Simulation summary

crystal & space group & case & method & remark & ballistic Landauer conductance per unit width at μ − E$_F$ = -0.2 eV [G₀/nm] & ballistic Landauer conductance per unit width at μ − E$_F$ = -0.1 eV [G₀/nm] & ballistic Landauer conductance per unit width at μ − E$_F$ = +0.1 eV [G₀/nm] & ballistic Landauer conductance per unit width at μ − E$_F$ = +0.2 eV [G₀/nm] \\
\hline
rhodium & #225 & substrate-free layer, 2.2 nm thick, parallel to the (111) plane, 10-layer slab at 300 K, current in the [1$\bar{2}$1] direction & r2SCAN meta-GGA & not checked against measurements; magnetic here, unlike the bulk, perhaps spuriously; functionals differ widely on its moments & 52.5 & 52.0 & 49.5 & 49.1 \\